Within RPBE//rev-vdW-DF2, the reaction Mo(C6H6)(CO)3* → Mo(CO)3* + C6H6* on Mo(110) precovered with 9.1 CO per nm² (1.75 nm² cell) (remark: only an estimate, as no saddle converged) is found to have an E_a from the adsorbed reactant of 6.12 eV and an E_TS relative to the gas-phase reactant of 5.04 eV.

Ge_Ni in NiSi(010) (Ni/Si-terminated, site depth 1.6 Å) (lattice constants ordered b < a < c, germanium displaced from the site upon relaxation) was studied in rev-vdW-DF2 (remark: this method missed its lab check on pure metals; metastable, as a structure with a displaced host atom lies lower), where its Ge_Ni defect formation energy (μ_Ge from solid Ge, μ_Ni from ferromagnetic bulk Ni) equals 2.21 eV and its segregation energy relative to the equivalent site 5.0 Å below the surface (negative if this site is favored) equals -0.93 eV.